Simulation summary

When rhombohedral PtZnGa2Al2 (R3m) is calculated with DFT-PBEsol, the formation energy per atom is -0.36 eV/atom.